Ge1 O4 Si1 in P2_1, no. 4, at 4 GPa
functional: LDA
calculated smallest direct gap: 4.437 eV

WS2 (tungsten(IV) sulfide), two-dimensional (2D) nanosheet
functional: HSE06
calculated smallest direct gap: 2.474 eV